{"formula": "gas-phase formation of Ta(CH3)F4 and Al(CH3)2F from TaF5 and Al(CH3)3 via ligand exchange", "xc": "transition-state theory with Eckart tunneling on r²SCAN-D4//ωB97X-D3(BJ)", "remark": "not checked against measurements; in ωB97M-V at 300 °C it's limited by collisions, so only an upper bound; overstated, as the saddle lies below the reactants", "log10 of the rate constant in cm³ molecule⁻¹ s⁻¹ (100 °C, high-pressure limit)": -9.5, "log10 of the rate constant in cm³ molecule⁻¹ s⁻¹ (200 °C, high-pressure limit)": -9.5, "log10 of the rate constant in cm³ molecule⁻¹ s⁻¹ (300 °C, high-pressure limit)": -9.5, "log10 of the rate constant in cm³ molecule⁻¹ s⁻¹ (400 °C, high-pressure limit)": -9.7}
{"formula": "the gas-phase reaction HfCpCl3 + HOSiH2OSiH2OH → Hf(OSiH2OSiH2OH)Cl3 + CpH", "case": "second reactant: a molecular model of a pair of neighbouring silanols; surface modeled: silica", "xc": "transition-state theory with Eckart tunneling on r²SCAN-D4//ωB97X-D3(BJ)", "remark": "not checked against measurements; a proton relay through the neighboring OH wasn't searched, and can be far lower; another of the model's groups binds in the highest saddle, which may lie too low", "log10 of the rate constant in cm³ molecule⁻¹ s⁻¹ (100 °C, high-pressure limit)": -17.7, "log10 of the rate constant in cm³ molecule⁻¹ s⁻¹ (200 °C, high-pressure limit)": -17.6, "log10 of the rate constant in cm³ molecule⁻¹ s⁻¹ (300 °C, high-pressure limit)": -17.5, "log10 of the rate constant in cm³ molecule⁻¹ s⁻¹ (400 °C, high-pressure limit)": -17.4}
{"formula": "gas-phase oxygen transfer Ir(acac)(CO)2 + N2O → IrO(acac)(CO)2 + N2", "case": "acac: acetylacetonate", "xc": "transition-state theory with Eckart tunneling on ωB97M-V//ωB97X-D3(BJ)", "remark": "this method missed its lab check on rates", "log10 of the rate constant in cm³ molecule⁻¹ s⁻¹ (100 °C, high-pressure limit)": -38.0, "log10 of the rate constant in cm³ molecule⁻¹ s⁻¹ (200 °C, high-pressure limit)": -32.7, "log10 of the rate constant in cm³ molecule⁻¹ s⁻¹ (300 °C, high-pressure limit)": -29.2, "log10 of the rate constant in cm³ molecule⁻¹ s⁻¹ (400 °C, high-pressure limit)": -26.7}
{"formula": "the gas-phase oxidative addition Rh(C2H4)Cp + H2O → RhH(C2H4)Cp(OH)", "xc": "transition-state theory with Eckart tunneling on PW6B95-D3(BJ)//ωB97X-D3(BJ)", "remark": "the same calculation in ωB97M-V missed its lab check on rates; may be far slower at low pressure", "log10 of the rate constant in cm³ molecule⁻¹ s⁻¹ (100 °C, high-pressure limit)": -19.3, "log10 of the rate constant in cm³ molecule⁻¹ s⁻¹ (200 °C, high-pressure limit)": -18.1, "log10 of the rate constant in cm³ molecule⁻¹ s⁻¹ (300 °C, high-pressure limit)": -17.3, "log10 of the rate constant in cm³ molecule⁻¹ s⁻¹ (400 °C, high-pressure limit)": -16.7}
{"formula": "gas-phase reaction Al(CH3CH(CH3)O)(CH3)2 + SiH3OSiOSiH3 → Al(Si(CH3)(OSiH3)2)(CH3CH(CH3)O)(CH3)", "case": "second reactant: a molecular model of a twofold Si, which is a silylene; surface modeled: silica", "xc": "transition-state theory with Eckart tunneling on ωB97M-V//ωB97X-D3(BJ)", "remark": "not checked against measurements; overstated, as the saddle lies below the reactants", "log10 of the rate constant in cm³ molecule⁻¹ s⁻¹ (100 °C, high-pressure limit)": -14.1, "log10 of the rate constant in cm³ molecule⁻¹ s⁻¹ (200 °C, high-pressure limit)": -14.7, "log10 of the rate constant in cm³ molecule⁻¹ s⁻¹ (300 °C, high-pressure limit)": -15.0, "log10 of the rate constant in cm³ molecule⁻¹ s⁻¹ (400 °C, high-pressure limit)": -15.2}
{"formula": "gas-phase reaction HfI4 + Si(OH)3(Si(OH)3) → Hf(Si(OH)3)I3 + SiI(OH)3", "case": "second reactant: a molecular model of an oxygen vacancy, which is an Si-Si bond; surface modeled: silica", "xc": "transition-state theory with Eckart tunneling on r²SCAN-D4//ωB97X-D3(BJ)", "remark": "not checked against measurements; the pair has a much lower bound form, so the molecule may stay on the site instead; another of the model's groups binds in the highest saddle, which may lie too low", "log10 of the rate constant in cm³ molecule⁻¹ s⁻¹ (100 °C, high-pressure limit)": -27.0, "log10 of the rate constant in cm³ molecule⁻¹ s⁻¹ (200 °C, high-pressure limit)": -24.8, "log10 of the rate constant in cm³ molecule⁻¹ s⁻¹ (300 °C, high-pressure limit)": -23.3, "log10 of the rate constant in cm³ molecule⁻¹ s⁻¹ (400 °C, high-pressure limit)": -22.2}
{"formula": "addition reaction MoOF4 + N2H4 → Mo(NH2NH)(OH)F4 in the gas phase", "xc": "transition-state theory with Eckart tunneling on r²SCAN-D4//ωB97X-D3(BJ)", "remark": "not checked against measurements; may be far slower at low pressure", "log10 of the rate constant in cm³ molecule⁻¹ s⁻¹ (100 °C, high-pressure limit)": -19.5, "log10 of the rate constant in cm³ molecule⁻¹ s⁻¹ (200 °C, high-pressure limit)": -18.7, "log10 of the rate constant in cm³ molecule⁻¹ s⁻¹ (300 °C, high-pressure limit)": -18.1, "log10 of the rate constant in cm³ molecule⁻¹ s⁻¹ (400 °C, high-pressure limit)": -17.6}
{"formula": "the gas-phase protolysis HfI4 + N2H4 → Hf(NH2NH)I3 + HI", "xc": "transition-state theory with Eckart tunneling on r²SCAN-D4//ωB97X-D3(BJ)", "remark": "the same calculation in ωB97M-V missed its lab check on rates", "log10 of the rate constant in cm³ molecule⁻¹ s⁻¹ (100 °C, high-pressure limit)": -11.0, "log10 of the rate constant in cm³ molecule⁻¹ s⁻¹ (200 °C, high-pressure limit)": -11.5, "log10 of the rate constant in cm³ molecule⁻¹ s⁻¹ (300 °C, high-pressure limit)": -11.9, "log10 of the rate constant in cm³ molecule⁻¹ s⁻¹ (400 °C, high-pressure limit)": -12.1}
{"formula": "addition reaction MoO2Cl2 + H2 → Mo(OH)2Cl2 in the gas phase", "xc": "transition-state theory with Eckart tunneling on ωB97M-V//ωB97X-D3(BJ)", "remark": "not checked against measurements; needs a change of spin, so may be far slower; may be far slower at low pressure; a path in another spin may be far faster", "log10 of the rate constant in cm³ molecule⁻¹ s⁻¹ (100 °C, singlet path, high-pressure limit)": -39.9, "log10 of the rate constant in cm³ molecule⁻¹ s⁻¹ (200 °C, singlet path, high-pressure limit)": -35.1, "log10 of the rate constant in cm³ molecule⁻¹ s⁻¹ (300 °C, singlet path, high-pressure limit)": -31.4, "log10 of the rate constant in cm³ molecule⁻¹ s⁻¹ (400 °C, singlet path, high-pressure limit)": -28.7}
{"formula": "gas-phase formation of TaF4I and SiH2FI from TaF5 and SiH2I2 via ligand exchange", "xc": "transition-state theory with Eckart tunneling on ωB97M-V//ωB97X-D3(BJ)", "remark": "not checked against measurements", "log10 of the rate constant in cm³ molecule⁻¹ s⁻¹ (100 °C, high-pressure limit)": -20.9, "log10 of the rate constant in cm³ molecule⁻¹ s⁻¹ (200 °C, high-pressure limit)": -19.6, "log10 of the rate constant in cm³ molecule⁻¹ s⁻¹ (300 °C, high-pressure limit)": -18.8, "log10 of the rate constant in cm³ molecule⁻¹ s⁻¹ (400 °C, high-pressure limit)": -18.1}
{"formula": "bimolecular gas-phase abstraction step H + MoOCl4 → MoOCl3 + HCl", "xc": "transition-state theory with Eckart tunneling on ωB97M-V//ωB97X-D3(BJ)", "remark": "not checked against measurements", "log10 of the rate constant in cm³ molecule⁻¹ s⁻¹ (100 °C, high-pressure limit)": -11.0, "log10 of the rate constant in cm³ molecule⁻¹ s⁻¹ (200 °C, high-pressure limit)": -10.8, "log10 of the rate constant in cm³ molecule⁻¹ s⁻¹ (300 °C, high-pressure limit)": -10.6, "log10 of the rate constant in cm³ molecule⁻¹ s⁻¹ (400 °C, high-pressure limit)": -10.4}
{"formula": "reaction of AlH(CH3)2 with SiHCl3 to form Al(SiCl3)(CH3)2 and H2 in the gas phase", "xc": "transition-state theory with Eckart tunneling on PBE0-D3(BJ)//ωB97X-D3(BJ)", "remark": "not checked against measurements", "log10 of the rate constant in cm³ molecule⁻¹ s⁻¹ (100 °C, high-pressure limit)": -24.3, "log10 of the rate constant in cm³ molecule⁻¹ s⁻¹ (200 °C, high-pressure limit)": -22.3, "log10 of the rate constant in cm³ molecule⁻¹ s⁻¹ (300 °C, high-pressure limit)": -21.0, "log10 of the rate constant in cm³ molecule⁻¹ s⁻¹ (400 °C, high-pressure limit)": -20.0}
{"formula": "gas-phase formation of SiF3N(CH3)2 and SiH3F from SiF4 and SiH3N(CH3)2 via ligand exchange", "xc": "transition-state theory with Eckart tunneling on PW6B95-D3(BJ)//ωB97X-D3(BJ)", "remark": "not checked against measurements", "log10 of the rate constant in cm³ molecule⁻¹ s⁻¹ (100 °C, high-pressure limit)": -20.8, "log10 of the rate constant in cm³ molecule⁻¹ s⁻¹ (200 °C, high-pressure limit)": -19.6, "log10 of the rate constant in cm³ molecule⁻¹ s⁻¹ (300 °C, high-pressure limit)": -18.8, "log10 of the rate constant in cm³ molecule⁻¹ s⁻¹ (400 °C, high-pressure limit)": -18.2}
{"formula": "addition reaction WO2Cl2 + CH4 → W(CH3O)(OH)Cl2 in the gas phase", "xc": "transition-state theory with Eckart tunneling on PBE0-D3(BJ)//ωB97X-D3(BJ)", "remark": "not checked against measurements; needs a change of spin, so may be far slower; may be far slower at low pressure; a path in another spin may be far faster; strong spin-orbit coupling is left out", "log10 of the rate constant in cm³ molecule⁻¹ s⁻¹ (100 °C, singlet path, high-pressure limit)": -64.4, "log10 of the rate constant in cm³ molecule⁻¹ s⁻¹ (200 °C, singlet path, high-pressure limit)": -53.5, "log10 of the rate constant in cm³ molecule⁻¹ s⁻¹ (300 °C, singlet path, high-pressure limit)": -46.3, "log10 of the rate constant in cm³ molecule⁻¹ s⁻¹ (400 °C, singlet path, high-pressure limit)": -41.3}
{"formula": "gas-phase oxidative addition RhCp + Si2H6 → Rh(SiH3)2Cp", "xc": "transition-state theory with Eckart tunneling on r²SCAN-D4//ωB97X-D3(BJ)", "remark": "the same calculation in ωB97M-V missed its lab check on rates; in ωB97M-V at 300 °C it's limited by collisions, so only an upper bound; needs a change of spin, so may be far slower; overstated, as the saddle lies below the reactants; may be far slower at low pressure; a path in another spin may be far faster", "log10 of the rate constant in cm³ molecule⁻¹ s⁻¹ (100 °C, triplet path, high-pressure limit)": -9.5, "log10 of the rate constant in cm³ molecule⁻¹ s⁻¹ (200 °C, triplet path, high-pressure limit)": -9.4, "log10 of the rate constant in cm³ molecule⁻¹ s⁻¹ (300 °C, triplet path, high-pressure limit)": -9.4, "log10 of the rate constant in cm³ molecule⁻¹ s⁻¹ (400 °C, triplet path, high-pressure limit)": -9.4}
{"formula": "gas-phase reaction RuCp2 + Si(OH)4 → Ru(OSi(OH)3)Cp + CpH", "case": "second reactant: a molecular model of a silanol, in a model with no Si-H; surface modeled: silica", "xc": "transition-state theory with Eckart tunneling on ωB97M-V//ωB97X-D3(BJ)", "remark": "not checked against measurements", "log10 of the rate constant in cm³ molecule⁻¹ s⁻¹ (100 °C, high-pressure limit)": -41.3, "log10 of the rate constant in cm³ molecule⁻¹ s⁻¹ (200 °C, high-pressure limit)": -35.7, "log10 of the rate constant in cm³ molecule⁻¹ s⁻¹ (300 °C, high-pressure limit)": -31.9, "log10 of the rate constant in cm³ molecule⁻¹ s⁻¹ (400 °C, high-pressure limit)": -29.3}